wurtzite CdSe (+2.25% shear strain between [1-100] and [0001]) was studied in bond-order (force field), where its energy relative to the unstrained cell equals 0.718 meV/atom and its shear stress equals 0.404 GPa.
Mn₂AlGe (I4mm) (+1% uniaxial strain along [110]) was studied in SevenNet-l3i5 (machine-learned potential), where its energy relative to the unstrained cell equals 0.708 meV/atom and its uniaxial stress, positive in tension equals 1.603 GPa.
Within MACE-MPA-0 (machine-learned potential), Cu3Au-type Pt₃Sn (+1% biaxial strain in the (111) plane, other dimensions held) is found to have an energy relative to the unstrained cell of 4.529 meV/atom and a mean in-plane stress, positive in tension of 4.240 GPa.
Within MS1, Mg₃BN₃ (P4/mmm) (-2.4% uniaxial strain along [110]) is found to have an energy relative to the unstrained cell of 3.093 meV/atom and a uniaxial stress, positive in tension of -3.789 GPa.
Within PET-OMat-S (machine-learned potential), ZrAuIn (F4̄3m) (-1.5% biaxial strain in the (111) plane) is found to have an energy relative to the unstrained cell of 6.193 meV/atom and a mean in-plane stress, positive in tension of -2.967 GPa.
Within PET-OMat-S (machine-learned potential), Ba₄N₂HBr (R3̄m) (-0.75% biaxial strain in the (0001) plane) is found to have an energy relative to the unstrained cell of 0.707 meV/atom and a mean in-plane stress, positive in tension of -0.544 GPa.
PtAu₅ (Cmmm) (-1.2% biaxial strain in the (100) plane) was studied in SevenNet-l3i5 (machine-learned potential), where its energy relative to the unstrained cell equals 1.338 meV/atom and its mean in-plane stress, positive in tension equals -1.099 GPa.
AlB₂P₃ (P3m1) (-0.75% uniaxial strain along [0001]) was studied in PET-OMat-S (machine-learned potential), where its energy relative to the unstrained cell equals 0.695 meV/atom and its uniaxial stress, positive in tension equals -2.023 GPa.